First-principles data

Compound, Space group, System, Theory, Remark, Isotropic ¹¹B hyperfine coupling a [MHz], Axial ¹¹B hyperfine coupling b (A∥ = a + 2b) [MHz]
h-BN, P63/mmc, "vacancy of N next to interstitial H, at the measured lattice, charge -1, spin 1/2, about Cs symmetry, nucleus: B with 3 N at 1.44 to 1.47 Å, 2.67 Å from the atom with the most spin, mean of 2 alike", r²SCAN on HSE06 geometries, in a test radical the isotropic part was over 25% off the all-electron value, 2.41, 0.83